Computed values

Compound  Space group  System  Functional  Nearest-neighbor distance of V in the bulk [Å]  Löwdin partial charge of V in bulk material [e]
Nb  Im-3m  Nb-site V impurity at the screw dislocation (b = 1/2⟨111⟩), Burgers vector 1/2⟨111⟩, line along ⟨111⟩, one defect per 8.5 Å of line  PBEsol  2.79  0.37